DFT results

[r²SCAN] CoLu2B6 (space group Pbam): heat of formation = -0.69 eV per atom
[r²SCAN] strontium metavanadate (space group P-31m): heat of formation = -2.74 eV per atom
[r²SCAN] In2RhBa3 (space group C2/c): heat of formation = -0.44 eV per atom
[r²SCAN] ZrFeGa5 (space group P4/mmm): heat of formation = -0.34 eV per atom
[r²SCAN] Mg7Sc6 (space group R-3m): heat of formation = 0.04 eV per atom
[r²SCAN] Zn3Zr2Y3 (space group Immm): heat of formation = -0.26 eV per atom
[r2SCAN+rVV10] C16H16N2OS (space group P-1): heat of formation = -0.10 eV per atom
[r²SCAN] Ga4CuIrSr2 (space group Amm2): heat of formation = -0.51 eV per atom
[r²SCAN] Co3Dy2Si5 (space group C2/c): heat of formation = -0.73 eV per atom
[r²SCAN] PuLa2O6 (space group Immm): heat of formation = -3.31 eV per atom
[r²SCAN] Au5Cu6Ge (space group Immm): heat of formation = -0.01 eV per atom
[r²SCAN] Rh4VGe2 (space group R-3m): heat of formation = -0.48 eV per atom